Computed values

cubic ScLaAgCu in F-43m by DFT-PBEsol (remark: doubtful) -> Fermi velocity averaged over the Fermi surface 2.836 10⁵ m/s
trigonal CoNi3Mn2 in P3m1 by HSEsol (remark: doubtful: the cell isn't fully relaxed) -> magnetization M 2.03 Bohr magnetons per atom
rhombohedral V3Mo3Ge2 in R32 by DFT-PBEsol -> incompressibility 233 GPa
tetragonal RuAl2 in I4/mmm, -0.75% [110] uniaxial strain by DFT-PBEsol (remark: without LO-TO splitting) -> highest Γ-point phonon frequency 450 cm^-1
tetragonal Ca3MgCu2 in P4/mmm, (100) plane strained biaxially by +1% by DFT-PBEsol -> DOS near EF (about ±0.2 eV) 0.827 states/eV per atom, strain energy 0.963 meV/atom, average of the two in-plane principal stresses (tension taken as positive) 0.605 GPa
rhombohedral PtNi3 in R-3m by vdW-DF2 -> DOS near EF (about ±0.2 eV) 1.695 states/eV per atom, Fermi velocity averaged over the Fermi surface 2.472 10⁵ m/s, spin polarization near the Fermi level -75.78 %, largest on-site spin moment 0.706 μB
lithium niobate-type ZnGeO3 by MACE-MPA-0+D3(BJ) (machine-learned potential) -> heat of formation -1.71 eV atom⁻¹
orthorhombic Al5P2As2Sb in Imm2 by MS-PBEl -> CBM effective mass 0.36 mₑ
orthorhombic RhGeO4 in Cmmm, +2% strain along the [010] axis, no transverse cell relaxation by DFT (LDA) -> DOS near EF (about ±0.2 eV) 0.504 states/eV per atom, strain energy 6.896 meV/atom, uniaxial stress (+ tensile, − compressive) 10.80 GPa
orthorhombic FeN2 in Pnnm, in the RuN2 lattice by PBEsol+SOC -> magnetization M 0.53 Bohr magnetons per atom
tetragonal SrAgSi3 in I4mm, (110) plane strained biaxially by +2.4% by DFT-PBEsol -> lowest zone-center optical phonon frequency (negative if imaginary) 89.00 cm^-1
cubic Ba2LuAsO6 in Fm-3m by PET-OMat-S (machine-learned potential) -> incompressibility 141 GPa
cubic Mn3Co in Pm-3m by LAK (remark: doubtful) -> Fermi velocity averaged over the Fermi surface 3.055 10⁵ m/s
tetragonal CaMgGa3 in I-4m2 by DFT-HSE06 -> incompressibility 53 GPa
monoclinic Hf3S4Te2 in C2/m, (100) plane strained biaxially by -1% by HISS -> DOS near EF (about ±0.2 eV) 0.043 states/eV per atom
rhombohedral Sn5SSe3Te in R3m by DFT-r2SCAN -> lowest zone-center optical phonon frequency (negative if imaginary) 29.97 cm^-1
rhombohedral ordered Hg0.75Zn0.25S in R3m by DFT-r2SCAN (remark: doubtful: the gap is so narrow that the bands may be inverted) -> CBM effective mass 0.04 mₑ
hexagonal Ti3Ir2In3 in P-62m by DFT-r2SCAN -> DOS near EF (about ±0.2 eV) 0.340 states/eV per atom
monoclinic KNa2PO3S in Cm, (001) plane strained biaxially by -1.5% by DFT-r2SCAN (remark: without LO-TO splitting) -> highest Γ-point phonon frequency 1058 cm^-1
Ba2RuAlO6 in Fm-3m by DFT-HSE06 (remark: not the ground state) -> lowest zone-center optical phonon frequency (negative if imaginary) 141.1 cm^-1
monoclinic Zr5TaAl3C3 in Cm by DFT-PBEsol -> heat of formation -0.69 eV atom⁻¹
monoclinic Li3CrMo2O6 in C2/m by OFR2 (remark: not the ground state; doubtful: it includes the strain energy of another functional's geometry) -> heat of formation -1.99 eV atom⁻¹
rutile GeO2 in P42/mnm, under +5.4% shear between [001] and [100] by DFT-HSE06 -> calculated lowest direct bandgap 3.798 eV, strain energy 13.32 meV/atom, τ_shear 8.489 GPa [lab value: unstrained GeO2 (rutile, P42/mnm): band gap = 4.68 eV]
monoclinic Ta2NbC2 in C2/c by PBEsol+DMFT -> maximum dynamically screened moment of a d shell in the paramagnetic state 0.035 μB, largest equal-time local magnetic moment of any d shell 1.679 μB, m*/m_band 1.026
cubic RbKNaBi in F-43m by DFT-PBEsol (remark: without LO-TO splitting) -> highest Γ-point phonon frequency 120 cm^-1
trigonal Hf2TiS6 in P-3m1, (0001) plane strained biaxially by +1% by r2SCAN+D3(BJ) -> lowest zone-center optical phonon frequency (negative if imaginary) 20.29 cm^-1
YCuS2 in P3m1 by DFT (LDA) -> incompressibility 94 GPa
cubic Cu3AsSe4 in P-43m, under an applied pressure of 1.5 GPa by vdW-DF3-opt2 -> DOS near EF (about ±0.2 eV) 0.425 states/eV per atom
hexagonal LaCu2Si3 in P6/mmm by DFT-HSE06 -> heat of formation -0.30 eV atom⁻¹
tetragonal Nb8Cu in I4/mmm by PET-OMat-S (machine-learned potential) -> incompressibility 170 GPa
PdP2 in C2/c, -0.8% uniaxial strain along [001] by GW (G0W0 from r2SCAN) -> calculated lowest direct bandgap 1.013 eV
Cd3PBr2Cl in Pm by DFT-PBEsol -> mh* (harmonic average over directions) 0.318 mₑ, arithmetic mean of the Voigt and Reuss shear moduli 6.59 GPa, VRH-averaged elastic modulus E 17.45 GPa, Hill-averaged Poisson ratio 0.323, speed of sound (longitudinal, polycrystalline) 2.464 km s⁻¹